Calculated properties

| Compound | Space group | Case | Theory | Result |
|---|---|---|---|---|
| Mn1 O1 Zr3 | Pm-3m | - | PBEsol+U | D(E) averaged from about 0.2 eV below to about 0.2 eV above EF 0.960 states/eV per atom; spin polarisation near the Fermi level -33.99 %; largest atomic spin magnetic moment 4.285 Bohr magnetons |
| Mo2 Pd1 Ti3 | P4/mmm | - | revTPSS | D(E) averaged from about 0.2 eV below to about 0.2 eV above EF 1.047 states/eV per atom |
| In1 Ta3 | P4/mmm | - | DFT (PBEsol) | D(E) averaged from about 0.2 eV below to about 0.2 eV above EF 0.555 states/eV per atom; ⟨vF⟩ 3.610 10⁵ m/s |
| As2 Ca1 Cu4 | R-3m | +2.25% shear strain between [0001] and [1-100] | HISS | D(E) averaged from about 0.2 eV below to about 0.2 eV above EF 0.086 states/eV per atom; total energy per atom referenced to zero strain 0.545 meV atom⁻¹; shear stress 0.521 GPa |